Calculated properties

1. Ir3Ti2Zn2 [C2/m]: r2SCAN formation enthalpy -0.67 eV/atom
2. K2O6PtTl2 [C2/m]: r2SCAN formation enthalpy -1.10 eV/atom
3. F8Lu2Sr [C2/m]: r2SCAN formation enthalpy -4.36 eV/atom
4. Bi2VY6 [P-62m]: r²SCAN+rVV10 formation enthalpy -0.51 eV/atom